Q: What does PBEsol on HSE06 geometries give for W on Hf's site next to a vacancy of Hf in monoclinic HfO2 (P21/c) (charge -1, spin 1/2, about C1 symmetry, nucleus: Hf with 7 O at 2.05 to 2.21 Å, 2.11 Å from the atom with the most spin) (remark: this charge is never the stable one)?
A: The Voronoi spin population of the atom is -0.014 electrons.

Q: What does HSE06 give for the P–Mg complex (P<sub>C</sub>–Mg<sub>Si</sub>) in 4H-carborundum (#186) (4H polytype, charge 0, spin 1/2, on the quasi-cubic site of C and the quasi-cubic site of Si, about Cs symmetry, nucleus: P with 3 Si at 2.13 to 2.15 Å and 1 Mg at 2.34 Å, part of the defect, 3.22 Å from the atom with the most spin)?
A: The Voronoi spin population of the atom is 0.035 electrons, the integrated s spin density inside the atomic PAW sphere is 0.003 electrons, the integrated p spin density inside the atomic PAW sphere is 0.021 electrons and the atomic d spin population ρ<sub>d</sub> (PAW sphere) is 0.002 electrons.